isolated Mn atom on suspended single-layer h-BN containing a V_B, strained 2% biaxially in tension; HSE06+rVV10 on r²SCAN+rVV10 geometries (remark: the same calculation in r2SCAN+rVV10 missed its lab check); energy relative to an adatom on the pristine sheet (at its deepest site) -7.62 eV; energy relative to an adatom on the pristine sheet (at the transition state for passing through) -7.21 eV
single Br atom on freestanding graphene with one C monovacancy; RPBE-D3(0) on r²SCAN+rVV10 geometries (remark: barely checked against measurements); energy relative to an adatom on the pristine sheet (at its deepest site) -1.78 eV